DFT results

According to harmonic transition-state theory on optB88-vdW//rev-vdW-DF2, the reaction Rh(cyclo[CCH2CH2CHCHCH2CH2CH])(EtCp)* → Rh(EtCp)* + cyclo[CCH2CH2CHCHCH2CH2CH]* on Rh(100) (remark: the same calculation in rev-vdW-DF2 missed its lab check on barriers; a much lower path may exist; DFT didn't follow the whole path; the saddle is mainly another motion than the bond's breaking) has a log10 of the reverse reaction rate per site in s⁻¹ at unit coverages and 300 °C of -3.2.
At the r²SCAN level, polar orthorhombic (Pca21) ZrO2 with Se on 3.12% of the anion sites (stress-free, Zr32O62Se2 cell, uniform polarization reversal with the polar and spacer layers swapping roles) (remark: not checked against measurements) shows a polarisation switching barrier of 77.3 meV per formula unit, a relative energy of the reversed state (initial state = 0, dopants not redistributed) of 39.5 meV per formula unit and a Psp (half the switching charge along c) of 55.0 μC cm⁻².
According to r²SCAN-D4/SMD//B3LYP-D4, the reaction of OH⁻ with SiF₃-CH₂NH₂ in water that breaks the Si-C bond (cluster model of an as-made or post-plasma low-k film) (3 further explicit waters, etchant at 1 mol/L, associative path) (remark: this method missed its lab check; the change with temperature is unreliable) has a base-10 logarithm of the per-bond Eyring rate in s⁻¹ at 80 °C and an etchant concentration of 1 mol L⁻¹ of -2.8.
At the r²SCAN+rVV10 level, a Ru self-adatom on Ru(0001) in the presence of 0.25 ML Cl (remark: this method missed its lab check on metal adatoms; the slab's magnetism may be an artefact; the added element's arrangement is assumed; one such structure, met by chance) shows an Ead from the free atom, after surface incorporation or rearrangement of -5.423 eV.
At the ωB97X-D3(BJ) level, the transition state of the gas-phase abstraction Zr(N(CH3)2)4 + H → Zr(CH3NCH2)(N(CH3)2)3 + H2 (doublet path) shows a C-H distance (breaking bond) of 1.25 Å, a MBO(C–H) for the breaking bond of 0.64, a hydrogen–hydrogen separation in the developing bond of 1.09 Å and a Mayer bond order of the forming H-H bond of 0.32.
At the r²SCAN+rVV10 level, t-ZrO₂ (P42/nmc) doped with N and Cl at 1.56% and 1.56% of the anion positions, respectively (stress-free, Zr32O62NCl cell) (remark: the tetragonal cell is distorted, and is tetragonal only on average) shows an average Z*_Born(Zr) of 5.40 e, an average Z*_Born(O) of -2.71 e, an average Z*_Born(N) of -3.36 e and an average Z*_Born(Cl) of -1.26 e.
According to r²SCAN+rVV10, the reaction Si-N + H2S → Si-SH + H-N of one molecule with one Si-N bond in amorphous SiOCN network in which 11% of the atoms are hydrogen (simulation cell Si₄₀O₄₀N₁₈C₁₀H₁₄) (at one 1.72 Å bond picked for a low transition state, with the attacked Si bonded to 1 O and 3 N, and the leaving N to 1 H and 2 Si at angles of 116° and 116° to the bond) (remark: the glass is a bond-switching model; the attacked bond doesn't fully break) has a zero-point energy (ZPE) contribution to the transition state energy, referenced to the isolated molecule and the empty glass of 0.13 eV and a ZPE(products) − ZPE(free reactant molecule) − ZPE(empty glass) of 0.19 eV.
At the harmonic transition-state theory on rev-vdW-DF2 level, the reaction SiBrCH3* → CH3* + SiBr* on Si-terminated Mo5Si3(110) (remark: this method missed its lab check on barriers) shows a log10 k_fwd (s⁻¹) at 200 °C of -3.5, a log10 k_fwd (s⁻¹) at 300 °C of -0.6, a log10 k_fwd (s⁻¹) at 400 °C of 1.4 and a log10 of the reverse reaction rate per site in s⁻¹ at unit coverages and 300 °C of 2.3.
According to r²SCAN+rVV10, the band of the antisymmetric C-H stretch of CH3 bonded to O (6 modes per cell) at the reacting site before the step O-Hf(OMe)3* + H2S → O-Hf(OMe)2(SH)* + MeOH (earlier: Hf(OMe)4 monomer binds at O-H and loses OMe as MeOH) on OH-terminated α-cristobalite SiO₂(101) with 4.9 single Si-OH groups per nm² (1.6 nm² cell) (remark: such values missed their lab check in r2SCAN+rVV10) has an intensity-weighted average harmonic wavenumber of 3063 1/cm, a band position with Morse anharmonic correction of 2931 1/cm and a harmonic freq. (deuterated, H → D) of 2272 1/cm.
At the r²SCAN+rVV10 level, the reaction GeH3SiH3(g) → GeH2SiH3* + H* (dissociative adsorption) at neighbouring atoms of two dimers in one row (bare Si and bare Si) on bare Si(001) slab with 2×1 surface periodicity (2.36 nm² cell) (remark: not checked against measurements) shows a reactant adsorption energy (negative if bound) of -0.74 eV, a reaction energy relative to the separated reactants of -2.37 eV and a ΔEr (separated reactants → product) at the best site found of -2.60 eV.
According to r²SCAN, an In atom (bonded to 6 O; 2.72 Å from the defect) at an O vacancy (charge +2; the missing O was bonded to 1 In, 2 Ga and 1 Zn; nearest metals In at 2.0 Å, Ga at 2.3 Å, Zn at 2.4 Å, Ga at 2.4 Å and In at 2.7 Å) in amorphous In-Ga-Zn-O (In:Ga:Zn = 1:3:2) (remark: not checked against measurements; a learned potential made the glass; includes a lasting rearrangement of the glass; without the cell's charged background, about 0.2 eV higher per unit of positive charge; with the core hole its sign may differ) has an initial-state In 1s core-level binding energy shift relative to the In average in the defect-free film of 0.27 eV and an initial-state ΔBE(In 1s) vs. the same atom without the defect of 0.23 eV.
According to RPBE, Ti_Si at the coincidence-site-lattice interface between Si-terminated NiSi₂(111) and O-terminated α-quartz SiO₂(0001) (one solute atom per 0.88 nm², matched at 7:4 surface cells, rotated by 19.1°, SiO2 strained by 2.4% and 2.4%) (remark: the same calculation in r2SCAN missed its lab check; an idealized interface, with no sites tried inside the SiO2; the partner has distorted; the conductor would break within itself first; the bare oxygen-rich face may have a lower form) has a Rice-Wang strengthening energy per solute atom (positive = strengthening, negative = embrittling), solute remaining on the NiSi₂ surface of -0.07 eV.
At the HISS level, a regular Si–Si bond with a single additional H atom, near the SiO₂/Si-strained Si₀.₇₅Ge₀.₂₅(001) interface (1.6 Å into the Si0.75Ge0.25 from interface 1) (remark: one site in one model; not checked against measurements) shows a passivation energy referenced to molecular H₂ (negative = exothermic, EF at mid-gap of Si₀.₇₅Ge₀.₂₅) of 1.14 eV.
At the r²SCAN+rVV10 level, polar orthorhombic (Pca21) ZrO2 with Ti on 12.5% of the cation sites ((111) film at 0% biaxial strain, one quasi-random Zr28Ti4O64 cell, uniform polarization reversal through the tetragonal structure) (remark: this method missed its lab check; real films switch at far lower fields) shows an intrinsic coercive field for forward switching, from the steepest slope of the energy path of 9.3 MV/cm and an intrinsic Ec from the steepest slope of the path (backward) of 9.8 MV/cm.
According to DD-r²SCAN, Ni_Y in C-type Y₂O₃ (on the Y site with 6 O neighbours at a mean 2.28 Å, net spin 1 μB at charge +2 and 0 μB at charge +1, in a metastable form at charge +2) (remark: the same atoms are lower as another defect; such values missed their lab check) has a vertical photoluminescence energy for electron capture at charge +2 of 4.73 eV and a vertical photoionisation energy for electron release from charge state +1 of 6.60 eV.
According to r²SCAN ΔSCF on HSE06 geometries, a C atom (bonded to 1 Cl at 1.77 Å and 3 Si at 1.87 to 1.88 Å; bonded to the added Cl; 1.0 Å into the 4H-SiC from the interface at the C face (000-1) of 4H-SiC) at a C dangling bond (backed by three Si) with added Cl (charge 0; 0.1 Å into the 4H-SiC from the interface at the C face (000-1) of 4H-SiC) in a stack of SiO2 on the polar faces of 4H-SiC (remark: atoms' shifts narrowly missed their lab check; one small model of the interface) has a ΔBE(C 1s) vs. the interior average of defect-free 4H-SiC of 1.45 eV.
At the PBEsol ΔSCF on r²SCAN+rVV10 geometries level, a surface Pt atom (bonded to 9 Pt, and to Cl of the adsorbate; 0.1 Å above the adsorbate-free surface's top heavy atom) beside intact adsorbed MoO2Cl2 on uncovered (111) face of platinum (coverage 0.94 per nm²) (remark: its lab check passed, but had no case like this; partly dissociated, with a bond stretched by over 18%) shows a Pt 4f7/2 core-level binding energy (CLBE, Fermi-level reference, aligned to one measured peak) of 71.22 eV and a Pt 4f7/2 binding energy shift relative to the substrate peak of 0.16 eV.
At the ωB97M-V//ωB97X-D3(BJ) level, the gas-phase reaction Hf(MeCp)2(CH3)2 + Si(OH)(NH2)3 → Hf(OSi(NH2)3)(MeCp)2(CH3) + CH4 (second reactant: a molecular model of a silanol on nitride; surface modeled: silicon nitride) (remark: not checked against measurements) shows an activation enthalpy ΔH‡ at 298 K for the singlet pathway from isolated reactants of 8.5 kJ/mol.
At the PBEsol level, (Ca, Hf) co-substituted perovskite BaTiO₃ (1 Ca on Ba sites and 1 Hf on Ti sites per 8 formula units) (one quasi-random cell, stress-free, space group R3m, pseudocubic axes a ≤ b ≤ c, single domain at 0 K and fixed strain) (remark: the same calculation in r2SCAN+rVV10 missed its lab check; the cell is polar, so this may be a frozen ferroelectric's response) shows a smallest principal component of the static permittivity tensor of 32.6, an intermediate principal static dielectric constant of 71.9 and a largest principal zero-frequency dielectric constant of 71.9.
At the r²SCAN+rVV10 level, Zn₀.₆₇Mg₀.₃₃O with 4.17% cation-site La doping compensated by 2.08% cation-site vacancies in the layered-hexagonal (h-BN-type) phase, layers held planar (stress-free, one quasi-random Zn29Mg16La2O48 cell) (remark: not checked against measurements) shows a cell length a of 3.471 Å and a unit-cell parameter c of 4.387 Å.
According to r²SCAN ΔSCF on r²SCAN+rVV10 geometries, a surface Si atom (bonded to 3 N, and to N of the adsorbate; 0.2 Å below the adsorbate-free surface's top heavy atom; one of 2 alike) beside intact adsorbed Ta(NtBu)(NEt2)3 on bare β-Si3N4(0001) (coverage 0.67 per nm²) (remark: its lab check passed, but had no case like this; the surface is metastable, as it has a lower form) has a Si 2p3/2 binding energy (referenced to the vacuum level of the adsorbate-free surface, calibrated to one measured line) of 106.73 eV, a Si 2p3/2 binding energy shift relative to the substrate peak of -0.08 eV, an initial-state contribution to the substrate-referenced silicon 2p3/2 binding-energy shift of 0.08 eV and a relaxation contribution to the Si 2p3/2 chemical shift with respect to the substrate peak of -0.16 eV.
At the HISS level, O_i near the o-Hf₀.₅Zr₀.₅O₂(100)/a-SiO₂ interface (5.6 Å into the orthorhombic Hf0.5Zr0.5O2 from interface 2, bonded to 2 Hf + 1 O at charge 0, bonded to 2 Hf + 1 Zr at charge -2) (remark: one site in one model; a metastable level in HSE06; the same calculation in HSE06 missed its lab check) shows a position of the 0/-1 level above the valence-band top of orthorhombic Hf₀.₅Zr₀.₅O₂ of 3.56 eV and a position of the -1/-2 level above the valence-band top of orthorhombic Hf₀.₅Zr₀.₅O₂ of 2.26 eV.
At the r²SCAN + Landauer transport level, O at the Σ5 (001) twist grain boundary in fcc Al (interstitial, 1.25 solute atoms per nm²) (remark: this method missed its lab check on pure metals' clean boundaries; the solute changed the boundary's structure; may not be converged) shows a RA_doped − RA_clean of 0.044 fΩ m², a RA of 0.325 fΩ m², a R̄ of 32.3 % and a ballistic Landauer conductance per unit area of 0.9922 ×10¹⁵ S/m².
According to HSE06 ΔSCF, an N atom (bonded to 3 Si at 1.72 to 1.76 Å; 2.7 Å from the defect's centre; 0.3 Å into the amorphous SiO2 from the interface) at a regular Si-Si bond with added NH (charge 0; 0.8 Å into the Si from the interface) in a stack of nitrided SiO₂/Si(001) (remark: atoms' shifts narrowly missed their lab check; one small model of the interface) has a Si-VBM-referenced N 1s binding energy Eb with single-line calibration to experiment of 397.03 eV.